Simulation summary

At the PBE level, PtPdCo2Si4 in Pm shows an a of 5.303 Å, a cell length b of 3.417 Å, a c-axis length of 5.939 Å, a mass per unit volume of 8.206 g/cm3, an average nearest-neighbor distance of 2.326 Å and an angle β between the conventional lattice vectors a and c of 90.78 deg.
At the PBEsol level, an Ag dopant on a Ni site (Ag_Ni) in Co3NiSi8 in Pm-3m (1 of 4 replaced) (remark: doubtful) shows an energy of substitution of 2.8 eV.
At the rVV10 level, Sn3S4Se2 in C2/m (remark: doubtful: it includes the strain energy of another functional's geometry) shows a formation enthalpy of -0.4 eV atom⁻¹.
According to PBEsol, the (010) surface of C54 TiSi2 in Fddd (6.2 Å film) (remark: doubtful: it includes the strain energy of another functional's geometry) has an E_surf of 2.1 J/m².
At the r2SCAN level, BaSrTiSnO6 in Pmmm shows a hole effective mass (harmonic mean over directions) of 1.197 m0.
According to PBE, the (100) surface of marcasite-type RuAs2 in Pnnm (8.1 Å film) has a workfunction of 4.8 eV.
At the PBE level, TaWCN in Pmm2 shows a DOS within ~0.4 eV of EF of 0.102 states/eV per atom.
According to rev-vdW-DF2, the (001) surface of B11 ZrAg in P4/nmm (19.6 Å film) has a DOS within ~0.2 eV of EF of 0.923 states/eV per atom.
At the LDA level, the (11-20) Zr2IrAuSn2 surface in R3m (film 9.0 angstroms in thickness) shows an E_surf of 2.1 J/m².
At the r2SCAN level, the (110) zinc-blende Si0.5Ge0.5 surface in F-43m (d_slab = 11.7 Å, hydrogen termination) shows a centre-to-centre vertical distance between the film's highest and lowest atoms other than hydrogen of 9.746 Å and a smallest separation between two non-hydrogen atoms of 2.383 Å.
At the PBEsol level, the (11-20) ordered Mg0.25Cd0.25Zn0.5S surface in P3m1 (film 3.9 angstroms in thickness) shows a calculated energy gap of 2.9 eV.
According to PBE, the (001) face-centered cubic Ru surface (film 9.5 angstroms in thickness) has an average nearest-neighbor distance of 2.635 Å, a distance between the top and bottom atomic planes of the slab of 7.450 Å and a minimum atomic pair distance r_min of 2.620 Å.
According to PBEsol, a Sn dopant on a Sb site (Sn_Sb) in Ti4Sb3 in I-43d (1 of 12 replaced) has a DOS within ~0.4 eV of EF of 0.891 states/eV per atom.
At the PBE level, IrCo6 in C2/m shows a total magnetic moment per atom of 1.4 μB/atom.
At the PET-OMAD-S (machine-learned potential) level, ordered CsCl0.2Br0.8 in I4/m shows a lowest ω_opt(Γ) (< 0 if imaginary) of 32.46 1/cm.
At the HSE06@PBE level, the (11-20) surface of Al2CS in P3m1 (3.5 Å film) shows a valence band maximum below the vacuum level of 5.8 eV.
At the PBE+D3 level, the (11-20) ordered AlAs0.5Sb0.5 surface in R3m (film 4.2 angstroms in thickness) (remark: doubtful: it includes the strain energy of another functional's geometry) shows an E_surf of 0.6 J/m².
According to PBE+D3(BJ), ZrSSe in R3m has a formation enthalpy of -1.3 eV atom⁻¹.
According to PET-OMat-S (machine-learned potential), Ta2PbSiGe4 in P-42m has a formation enthalpy of 0.6 eV atom⁻¹.
At the SevenNet-l3i5 (machine-learned potential) level, a F dopant on an O site (F_O) (next to 1 Ir and 2 Pt) in IrPtO4 in Cmmm (1 of 16 replaced) shows an energy of substitution of -0.4 eV.
At the PBE level, Pt6NiPdSi8 in Pm shows a V/N of 15 Å³/atom.
At the SevenNet-l3i5 (machine-learned potential) level, Ga6PN5 in Cm shows a G_VRH of 67.01 GPa, an aggregate Young's modulus Y (VRH) of 172.8 GPa, a Poisson's ratio (Hill) of 0.290, an empirically predicted hardness HV of 10.12 GPa, a longitudinal sound speed in the polycrystalline material of 6.364 km/s and a transverse sound velocity vt of the polycrystalline aggregate of 3.463 km/s.
According to PET-OMat-S (machine-learned potential), the (11-20) ordered Mg0.5Cd0.5Te surface in P3m1 (film 4.6 angstroms in thickness) has an E_surf of 0.2 J/m².
At the LDA level, the (11-20) α-Zr surface (film 6.4 angstroms in thickness) (remark: doubtful: the cells may differ in a second way, such as a distortion that only some of them made, so their differences needn't come from the stated change) shows a workfunction of 3.5 eV. In the lab, Zr (P63/mmc) shows a work function of 4.21 eV (polycrystal, thermionic).
At the LDA level, an As dopant on a Se site (As_Se) (site 1 of 2) in ordered CdS0.6Se0.4 in Cm (1 of 6 replaced) (remark: doubtful: the moment doesn't fit the electron count, so bands are partly filled on this k-mesh) shows a total spin moment per cell of 0.556 Bohr magnetons and a maximum spin magnetic moment on a single atom of 0.244 Bohr magnetons.
According to HSE06@PBE, the (11-20) GeSi2 surface in P-3m1 (d_slab = 3.9 Å, hydrogen termination) has a calculated Eg^dir of 2.781 eV.
At the optB88-vdW level, a free-standing 2D crystal of NbSnS4 in C2/m (2L) shows a workfunction of 6.1 eV.
At the PBE level, a neutral O vacancy (V_O) (next to 1 Hf) in ordered PbHf0.5Ti0.5O3 in I4mm (30 atoms per supercell, pure elements as reference) shows an energy of formation of 4.9 eV.
At the PBE level, the (100) VCrPt4 surface in C2/m (film 4.2 angstroms in thickness) (remark: not the ground state) shows a workfunction of 5.4 eV.
According to HSE06, a neutral S vacancy (next to 1 Hf and 2 Zr) in a sheet of HfZr2S6 (27-atom cell) has a valence band maximum below the vacuum level of 5.0 eV.
According to LDA, the (010) Zr2NbCN2 surface in Imm2 (film 4.5 angstroms in thickness) (remark: doubtful: it includes the strain energy of another functional's geometry) has an E_surf of 1.8 J/m².
According to PBEsol, Sc4Au4Sn3Ge in P-43m has a V/N of 22 Å³/atom.